Computed values

PBE0-D3(BJ)/SMD//B3LYP-D4 with 12 explicit outer waters run on the aqueous equilibrium [Cu(C2H3N3)(H2O)5]²⁺ + C2H3N3 ⇌ [Cu(C2H3N3)2(H2O)3]²⁺ + 2 H2O, ligand, in any protonation state: 1,2,4-triazole (remark: the same calculation in ωB97M-V/SMD missed its lab check; the method's mean absolute error on like measurements is 2.2 log units) finished: lg K for complex formation at 25 °C = 5.5
LC-ωPBE-D3(BJ)/SMD//B3LYP-D4 with no outer waters run on the aqueous equilibrium [CdCl2(H2O)4] + Cl⁻ ⇌ [CdCl3(H2O)3]⁻ + H2O (remark: the same calculation in ωB97M-V/SMD missed its lab check; the method's mean absolute error on like measurements is 8.8 log units) finished: lg K for complex formation at 25 °C = 6.2